Calculated properties

Calculations on Cd<sub>3</sub>Ag<sub>2</sub>Hg<sub>10</sub>Te<sub>15</sub> [P1] (close pair) with AM05 (remark: doubtful: it includes the strain energy of another functional's geometry) yield a pair interaction energy E<sub>int</sub> (negative values indicate attraction) of 0.048 eV.
With HSE06, we obtain for a (001) slab of B1 lead monosulfide (11.8 Å film) a computed energy band gap of 1.79 eV. In the lab, bulk PbS (Fm-3m) shows a band gap of 0.4 eV (bulk).
With PBE, we obtain for a neutral S vacancy (V<sub>S</sub>) in a sheet of Sn<sub>2</sub>SeS<sub>3</sub> (36-atom cell) (remark: doubtful) an electron affinity of 5.27 eV.
With EAM (force field), we obtain for a (10-11) slab of AlCu [R-3m] (9.6 Å film) a specific surface energy of 1.36 J/m².
With PBE, we obtain for a film with its surfaces parallel to the (101) planes of Hf<sub>2</sub>Ge (about 8 Å thick, with Zn for the outermost Hf) a density of states within about 0.2 eV of the Fermi energy of 0.487 states/eV per atom.
Calculations on a two-dimensional crystal of 1T-titanium(IV) selenide [P-3m1] (3 layers) with r2SCAN yield a work function φ of 5.51 eV.
Calculations on příbramite (copper antimony diselenide) with HSE06 yield a computed energy band gap of 1.26 eV. In experiments on CuSbSe2 (Pnma), the band gap is 1.09 eV (approximate value).
Calculations on a (100) slab of WRuO<sub>4</sub> [Cmmm] (13.5 Å film) with PBE (remark: doubtful: it includes the strain energy of another functional's geometry) yield a specific surface energy of 1.18 J/m².
With PBEsol, we obtain for a (010) slab of Au<sub>2</sub>Ag [Immm] (6.1 Å film) a density of states within about 0.2 eV of the Fermi energy of 0.312 states/eV per atom.
Calculations on the (110) surface of PbSn4Se5 [I4/mmm] (6.0 Å film) with PBEsol yield a mean distance to the closest neighbouring atom of 2.743 Å, a height difference between the highest and lowest nuclei in the film of 2.892 Å and a minimum nearest-neighbour distance of 2.722 Å.
Calculations on K<sub>4</sub>Mg<sub>4</sub>SbAs<sub>3</sub> [I4mm] with PBEsol (remark: doubtful) yield a directional harmonic mean hole mass ⟨1/m<sub>h</sub>*⟩⁻¹ of 0.591 m0.
Calculations on a neutral Na-on-Si antisite defect (Na<sub>Si</sub>) in NaSi<sub>2</sub> [P4<sub>1</sub>32] (24-atom cell, Na-rich) with PET-MAD-S 1.6+D3(BJ) (machine-learned potential) yield a ΔE<sub>f</sub> of 0.80 eV.
With r2SCAN+rVV10, we obtain for HgZnSSe [P3m1] a mean atomic volume of 23.9 Å^3/atom.
With LDA, we obtain for Ti<sub>3</sub>NbAl<sub>2</sub>C<sub>2</sub> [P3m1] a density of states within about 0.4 eV of the Fermi energy of 0.383 states/eV per atom.
With MACE-MPA-0 (machine-learned potential), we obtain for a neutral Nb vacancy (V<sub>Nb</sub>) (site 1 of 2) in Nb<sub>4</sub>Co<sub>4</sub>Sn<sub>3</sub>Pb [P-43m] (24-atom cell, from the pure elements) a ΔE<sub>f</sub> of 2.98 eV.
Calculations on a (110) slab of face-centered tetragonal indium metal (7.3 Å film) with PBE (remark: doubtful) yield a density of states within about 0.2 eV of the Fermi energy of 0.583 states/eV per atom.
Calculations on BiSbSeTe<sub>2</sub> [R3m] with r2SCAN (remark: doubtful: it includes the strain energy of another functional's geometry) yield an enthalpy of formation of -0.24 eV/atom.
Calculations on a (11-20) slab of HfZrCN [R3m] (6.5 Å film) with PET-OMAD-S (machine-learned potential) yield a specific surface energy of 3.19 J/m².
Calculations on a (10-10) slab of BaCa<sub>2</sub>F<sub>6</sub> [P-3m1] (7.0 Å film) with HSE06@PBE yield a computed minimum direct band gap of 7.953 eV.
With WC, we obtain for a (100) slab of WAlBi [I4mm] (7.0 Å film) a density of states within about 0.2 eV of the Fermi energy of 0.665 states/eV per atom.
With AM05, we obtain for Sn incorporated on the Ge sublattice (Sn<sub>Ge</sub>) in WGeSi [I4mm] (1 in 9) (remark: doubtful: it includes the strain energy of another functional's geometry) a substitution energy of 1.22 eV.
Calculations on InGa<sub>3</sub>Se<sub>3</sub>S [P3m1] with SevenNet-0+D3(BJ) (machine-learned potential) yield a G<sub>H</sub> of 14.31 GPa, a modulus of elasticity (Hill average) of 37.05 GPa, an elastic constant C<sub>11</sub> of 74.38 GPa, an elastic constant C<sub>12</sub> of 28.87 GPa, an elastic constant C<sub>13</sub> of 10.81 GPa and an elastic constant C<sub>33</sub> of 40.40 GPa.
With LDA, we obtain for a (11-20) slab of In<sub>3</sub>As<sub>2</sub>Sb [P3m1] (6.6 Å film) (remark: doubtful: it includes the strain energy of another functional's geometry) a specific surface energy of 0.62 J/m².
With PBEsol, we obtain for a film with its surfaces parallel to the (001) planes of cobalt metal (about 9 Å thick) (remark: doubtful) a distance between the outermost atomic planes of 6.803 Å.